Calculated properties

amorphous Zn2SiO4, reaction Zn-O + CH3OH → Zn-OCH3 + H-O of one molecule with one Zn-O bond, at one 1.94 Å bond picked for a low transition state, with the attacked Zn bonded to 4 O, and the leaving O to 1 Si and 2 Zn at angles of 91° and 164° to the bond, with the molecule beside it, before it reacts | r2SCAN+rVV10 (remark: a learned potential made the glass; other bonds change too) | Zn(attacked)–O(leaving) distance: 2.01 Å | internuclear distance r between the attacked zinc and the oxygen of the attacking molecule: 2.52 Å | O(molecule)–H(transferred) distance: 0.99 Å | internuclear distance r from the migrating H to the leaving-group O: 2.79 Å